Simulation summary

Formula & Method & Remark & Result \\
\hline
single-layer GaSe supported on Sn(101) & r2SCAN+rVV10 with HSE06 band edges & this method failed a lab check: a barrier's change between two contacts, against spectra & electron Schottky barrier 0.760 eV; hole Schottky barrier 2.23 eV \\
tetragonal SnF$_4$(001) grown on hexagonal MoSe$_2$(0001), fit 2 & r2SCAN+rVV10 & - & work of interfacial separation 0.231 J/m2; shortest interatomic distance across the interface 3.06 Å; interface dipole 1.83 eV \\